crystal & space group & case & method & result \\
\hline
monoclinic molybdenum diarsenide & C2/m & +2.25% shear strain between [001] and [010] & r2SCAN+SOC & density of states within about 0.2 eV of the Fermi level 0.323 states/eV per atom \\
rhombohedral Ge9C & R3m & - & DFT-HSE06 & density of states within about 0.2 eV of the Fermi level 0.052 states/eV per atom \\
hexagonal CuYSi & P-6m2 & - & DFT-PBEsol & density of states within about 0.2 eV of the Fermi level 0.583 states/eV per atom; mean Fermi velocity 4.877 10⁵ m/s; Drude plasma energy (mean over directions) 4.834 eV; Drude plasma energy (in the basal plane) 3.796 eV; Drude plasma energy (along c) 6.426 eV; resistivity times mean free path, ρλ (mean over directions) 11.67 10⁻¹⁶ Ω m² \\
RhSn2 & I4/mcm & - & r2SCAN+D3(BJ) & density of states within about 0.2 eV of the Fermi level 0.369 states/eV per atom \\
tetragonal Ru2MgGe2 & I4/mmm & - & N12 & density of states within about 0.2 eV of the Fermi level 0.254 states/eV per atom; shear modulus (Hill average) 33.23 GPa; Young's modulus (Hill average) 92.56 GPa; elastic constant C11 181.7 GPa; elastic constant C12 134.9 GPa; elastic constant C13 112.9 GPa \\
monoclinic Zn2CaGe2 & C2/m & on the lattice of SrZn2Ge2 & HSE12s & density of states within about 0.2 eV of the Fermi level 0.103 states/eV per atom \\
hexagonal MoTiS2Te2 & P-6m2 & - & vdW-DF-C09 & density of states within about 0.2 eV of the Fermi level 0.639 states/eV per atom; largest spin moment on one atom 0.000 μB \\
cubic Ti3SiC & Pm-3m & on the lattice of Ti3GaC & DFT-r2SCAN & density of states within about 0.2 eV of the Fermi level 0.978 states/eV per atom; Drude plasma energy (mean over directions) 2.685 eV; resistivity times mean free path, ρλ (mean over directions) 15.27 10⁻¹⁶ Ω m² \\
orthorhombic Ru5V & Cmmm & - & DFT-HSE06 & density of states within about 0.2 eV of the Fermi level 0.777 states/eV per atom \\
Ti2MoNi & Fm-3m & - & SCAN & density of states within about 0.2 eV of the Fermi level 0.473 states/eV per atom; mean Fermi velocity 3.410 10⁵ m/s \\
HfTi3N4 & Pm-3m & - & DFT (LDA) & density of states within about 0.2 eV of the Fermi level 0.435 states/eV per atom \\
rhombohedral Cu2AuBa2 & R-3m & on the lattice of Ba2RhCu2 & DFT-PBEsol & density of states within about 0.2 eV of the Fermi level 0.750 states/eV per atom; Drude plasma energy (mean over directions) 3.017 eV; Drude plasma energy (in the basal plane) 3.369 eV; Drude plasma energy (along c) 2.144 eV; resistivity times mean free path, ρλ (mean over directions) 23.29 10⁻¹⁶ Ω m²; resistivity times mean free path, ρλ (in the basal plane) 20.18 10⁻¹⁶ Ω m² \\
ε-tantalum nitride & P-62m & at 8 GPa & rev-vdW-DF2 & density of states within about 0.2 eV of the Fermi level 0.091 states/eV per atom \\
trigonal Ni2PtCo3 & P3m1 & - & v2-sregTM & density of states within about 0.2 eV of the Fermi level 0.980 states/eV per atom; spin polarisation near the Fermi level -68.76 %; largest spin moment on one atom 1.857 μB \\
rhombohedral Ga4InP2Sb3 & R3m & on the lattice of InGa4P2As3 & DFT-r2SCAN & density of states within about 0.2 eV of the Fermi level 0.020 states/eV per atom \\
monoclinic VHfS2Se2 & C2/m & - & DFT-HSE06 & density of states within about 0.2 eV of the Fermi level 0.192 states/eV per atom; spin polarisation near the Fermi level 54.97 %; largest spin moment on one atom 1.561 μB \\